We ran DFT (PBEsol) on trigonal ordered BaAl₁.₅In₀.₅O₄ (P3) (remark: doubtful: the cell and its end members may not have kept one structure) and found that its mixing energy relative to BaAl₂O₄ and BaIn₂O₄ in the P6322 structure is 9.176 meV/atom.
We ran DFT (PBEsol) on hexagonal InAlBaO₄ (P6₃) (remark: doubtful: the cell and its end members may not have kept one structure) and found that its mixing energy relative to BaAl₂O₄ and BaIn₂O₄ in the P6322 structure is 0.727 meV/atom.